Simulation summary

DD-PBE0 on HSE06 geometries gives the (Vac_O–La_Hf) defect complex in ordered Hf0.5Zr0.5O2 (Pc) (polar orthorhombic phase, Hf and Zr in alternate (001) planes, charge -2, spin 1/2, on the O site with 2 Hf and 1 Zr at a mean 2.11 Å, about C1 symmetry, nucleus: Zr with 7 O at 2.04 to 2.33 Å, 6.19 Å from the atom with the most spin) a Voronoi spin population of the atom of 0.085 electrons.

one-shot HSE06 on r²SCAN+rVV10 orbitals and geometries predicts that a substrate-free ZrO2 film 6 cation layers thick, cut parallel to the (101) plane of the tetragonal P42/nmc crystal (indexed on a 3.6 × 3.6 × 5.2 Å cell, with 2 H2O taken up on each face, doped with 1 Ge for Zr per 45 Å² cell, dopants in the outermost cation layer) (remark: the same calculation in r2SCAN+rVV10 missed its lab check) has an E(Ge at site) − E(Ge at mid-film), negative if favorable of -0.458 eV per Ge.

PBEsol predicts that the band of the skeletal bend at C bonded to O and Ru (mixed with the skeletal bend at Ru bonded to six C and N; the higher in wavenumber of 2 such; one mode per cell) at the reacting site after the step Ru(chd)(CO)3 → Ru(chd)(CO)2* + CO (chd = 1,3-cyclohexadiene) on (0001) surface of β-Si3N4 bearing 6.0 NH2 and 6.0 NH per square nanometer (1.5 nm² cell) (remark: not checked against measurements; the product may have lower forms; less sure, as it couples to atoms that were held) has an IIR per cell (E ⊥ surface) of 0.0 km/mol.

LAK on r²SCAN geometries predicts that an In atom (bonded to 6 O; 2.75 Å from the defect) at interstitial H (charge +1; as a hydroxyl; nearest metals In at 2.6 Å, In at 2.6 Å, In at 2.8 Å, Ga at 2.8 Å and Ga at 3.0 Å) in amorphous indium-gallium oxide (2:1 In:Ga) (remark: such values missed their lab check, which had only other elements; a learned potential made the glass) has a ¹¹⁵In quadrupole coupling C_Q (eQV_zz/h) of 180 MHz.

r2SCAN predicts that C on Si's site next to C on Si's site in 4H-SiC (P63mc) (4H polytype, charge +1, C1 symmetry, local vibrational mode: the 3rd highest of 5, mostly of atoms other than the defect's C and C, in a phonon gap) has a modal kinetic energy fraction (one C at 1.67 Å from the defect C) of 0.20, a modal kinetic energy fraction (one C at 1.69 Å from the defect C) of 0.13, a modal kinetic energy fraction (one C at 1.68 Å from the defect C) of 0.08 and a squared mass-weighted eigenvector weight on the defect's C having the longer C-C nearest-neighbor distance of 0.03.

r2SCAN predicts that the (Vac_Zn–Cu_Zn) defect complex in wurtzite zinc oxide (net spin 4 μB at charge +1 and 3 μB at charge 0) (remark: the spin is unsure; one charge would lose its carrier to a band) has a mass-weighted structural difference ΔQ = (Σ mi ΔR_i²)^½ between charge states +1 and 0 of 0.64 amu^½ Å and a max. atomic displacement, +1/0 of 0.02 Å.

r2SCAN gives an O atom (bonded to 2 In and 2 Zn; 2.40 Å from the defect) at an O vacancy holding one H (charge +1; as H on metal; the missing O was bonded to 1 Ga and 3 Zn; nearest metals Ga at 1.7 Å, Zn at 2.0 Å, Zn at 2.1 Å, Zn at 2.6 Å and Zn at 3.4 Å) in amorphous In-Ga-Zn-O (In:Ga:Zn = 1:3:6) (remark: not checked against measurements; a learned potential made the glass; without the cell's charged background, about 0.2 eV higher per unit of positive charge; with the core hole its sign may differ) an O 1s XPS binding energy shift (initial-state approximation) referenced to the mean of all O sites in the defect-free film of 0.40 eV and an O 1s binding energy shift in the initial-state approximation, relative to the same atom without the defect of 0.48 eV.

r²SCAN+rVV10 gives an isolated Sb adatom on the bare MgO(100) surface a shortest distance to an O atom at the most stable adsorption site of 2.16 Å, a Δz from the clean surface's topmost atom, at the most stable binding site of 2.25 Å, a Bader charge at the most stable site of -0.20 e and a magnitude of the adatom's Hirshfeld magnetic moment (spin only) at the lowest-energy site of 0.77 μ_B.